Simulation summary

Compound  Space group  System  Method  Remark  Result
Ni2Al3  #164  oxygen interstitial neighboring an aluminum vacancy (O_i–V_Al), vacancy on the 2d Al site  r2SCAN  not checked against measurements; a lower pair with a displaced host atom isn't counted; only metastable, as the same atoms are lower as a pair  formation energy relative to that of O's most stable site (extreme Ni-rich limit, where a native defect costs no energy) 2.31 eV; formation energy relative to that of O's most stable site (extreme Al-rich limit, where a native defect costs no energy) 3.70 eV; formation energy relative to that of O's most stable site (chemical potentials midway between their two extremes) 2.88 eV
Cu2Al3  P-3m1  interstitial O, having pushed one Cu off its site  RPBE  not checked against measurements; a lower pair with a displaced host atom isn't counted  formation energy relative to that of O's most stable site (extreme Cu-rich limit, where a native defect costs no energy) 0.00 eV; formation energy relative to that of O's most stable site (extreme Al-rich limit, where a native defect costs no energy) 0.28 eV; formation energy relative to that of O's most stable site (chemical potentials midway between their two extremes) 0.12 eV
Pd2Al3  #164  off-center O on Pd's site  r2SCAN  not checked against measurements; a lower pair with a displaced host atom isn't counted  formation energy relative to that of O's most stable site (extreme Pd-rich limit, where a native defect costs no energy) 0.43 eV